DFT results

[PET-MAD-S 1.6 (machine-learned potential)] TaVSn2 (space group Imm2): polycrystalline shear wave velocity = 2.736 km/s, Debye temperature from elastic constants = 325.1 K
[PET-MAD-S 1.6 (machine-learned potential)] ordered Mg0.75Cd0.25S (space group R-3m): E_f = -1.46 eV per atom
[PET-OMat-S+D3(BJ) (machine-learned potential)] KNa2Au3BiSb (space group R3m): lowest q = 0 optical phonon frequency ν_opt (minus sign if imaginary) = 26.68 cm-1
[DFT (r2SCAN)] Rh2CuAl (space group Fm-3m): E_f = -0.57 eV per atom
[DFT-PBEsol] Sc4PdNi2Cu (space group R-3m), +1% isotropic strain within the (10-10) plane: volume = 16.3 Å3/atom
[vdW-DF3-opt1] MgSc2N (space group R-3m): volume = 17.2 Å3/atom
[LDA (VWN)] Li5Cd4 (space group P-3m1): calculated E_gap = 0.00 eV
[DFT-PBEsol] MgZn5S6 (space group P3m1): volume = 19.7 Å3/atom
[DFT-PBEsol] NbMo7 (space group P4/mmm): electronic density of states near the Fermi level (within about 0.2 eV) = 0.521 states/eV per atom, shear modulus (VRH average) = 114.0 GPa, polycrystalline Young's modulus (Hill) = 299.4 GPa, C11 = 413.5 GPa, C12 = 228.3 GPa, C13 = 162.7 GPa
[HSE12] Y4Al2O (space group I4/mmm), same cell size and shape as Y4In2O: calculated E_gap = 0.00 eV
[DFT-PBEsol] HfZrSi2As2 (space group P4mm): volume = 17.4 Å3/atom
[DFT-PBEsol] ScPtRh2 (space group P4/mmm), P = 10 GPa: electronic density of states near the Fermi level (within about 0.2 eV) = 0.788 states/eV per atom, mean magnitude of the group velocity on the Fermi surface = 4.670 10⁵ m/s
[WC] SiGe5 (space group Imm2): volume = 22.4 Å3/atom
[vdW-DF2] BaScCuSe3 (space group Cmcm), same cell size and shape as BaScCuS3: calculated minimum direct energy gap = 0.896 eV
[DFT-PBEsol] WInO4 (space group P21/c), -3.6% uniaxial strain along [100]: electronic density of states near the Fermi level (within about 0.4 eV) = 0.401 states/eV per atom, E_strain = 6.465 meV per atom, applied uniaxial stress (σ > 0 for tension) = -4.682 GPa
[rVV10] TiWSe2Te2 (space group P-6m2): lowest q = 0 optical phonon frequency ν_opt (minus sign if imaginary) = 19.11 cm-1
[TASK] LiMgSb (space group P63mc): hole eff. mass (directional harmonic avg.) = 0.395 m_e
[PET-OMat-S (machine-learned potential)] ordered MgTe0.25Se0.75 (space group Pm-3m), +1% isotropic strain within the (111) plane (remark: without LO-TO splitting): highest-frequency Γ mode without LO–TO splitting = 254 cm-1
[r²SCAN+rVV10] FeBr4 (space group Cmmm) (remark: doubtful: it relaxed to a cell whose proportions differ from the given one's by over 8%): net magnetic moment μ = 0.00 μB per atom
[DFT (r2SCAN)] GeTiO4 (space group Cc), +1% isotropic strain within the (100) plane: calculated density = 2.478 g/cm3, average distance from each atom to its closest neighbor = 1.746 Å, minimum distance from O to its nearest neighbors = 1.733 Å, longest O bond length in the first coordination shell = 1.805 Å, strain perpendicular to the (100) plane = 0.139 %
[HSEsol] VSi2 (space group Cmcm): electronic density of states near the Fermi level (within about 0.2 eV) = 0.293 states/eV per atom
[r²SCAN+rVV10] PbSnTe2 (space group R3m), +2.4% uniaxial strain parallel to [1-100]: calculated E_gap = 0.36 eV
[r²SCAN-L] HfZrMo4 (space group F-43m): volume = 18.2 Å3/atom
[PET-OMat-S (machine-learned potential)] NaAgLiRhH6 (space group P3m1): bulk modulus = 19 GPa